r2SCAN predicts that Rh7Pt (Fm-3m) has a lattice constant a of 7.635 Å.

TM gives a (001)-oriented surface of CrCoP (Pnma) (13.1 Å film) a work function of 4.4 eV.

HSE06 predicts that LaCeIr2Ga6 (Amm2) has a computed band gap of 0.0 eV.

r2SCAN gives neutral Nb on the Ta site in TaNb3W2C3 (P3m1) (36-atom cell) a mean outward shift of the defect site's first shell of neighbours of 0.012 Å and a largest shift of a host atom of 0.012 Å.

LDA gives a (10-10)-oriented surface of Zr6CO2 (P-31m) (14.6 Å film) a work function of 3.3 eV.

HSE06 gives Cd2Hg2ZnSe3S2 (Cm) a density of 6.221 g/cm³, a mean distance to the nearest neighbour of 2.524 Å, a lattice constant a of 14.02 Å, a lattice constant b of 4.196 Å, a lattice constant c of 10.36 Å and a β of the conventional cell of 119.5 °.

PBEsol gives the (110) surface of HfZrAg (P4/mmm) (9.0 Å film) a density of states within about 0.2 eV of the Fermi level of 1.289 states/eV per atom.

GAM gives a Pb substitutional in hcp Ag (1 in 36) a density of states within about 0.4 eV of the Fermi level of 0.256 states/eV per atom.

vdW-DF-cx gives a (100)-oriented surface of MnNi5 (Cmmm) (7.0 Å film) (remark: doubtful) a spin polarisation near the Fermi level of -52.26 %.

HSE06 predicts that a neutral Zn monovacancy in Pd5Au2Zn2 (C2/m) (36-atom cell) has a density of states within about 0.4 eV of the Fermi level of 0.344 states/eV per atom.

HSE06 predicts that the (110) surface of Ag2GeTe3 (Cmc21) (19.8 Å film) has a computed smallest direct gap of 1.003 eV.

r²SCAN0 predicts that As substituting for Se (next to 4 Zn) in HgZn2SeTe2 (P3m1) (1 in 6) (remark: doubtful) has a net spin moment of the cell of 0.000 μB and a largest spin moment on one atom of 0.099 μB.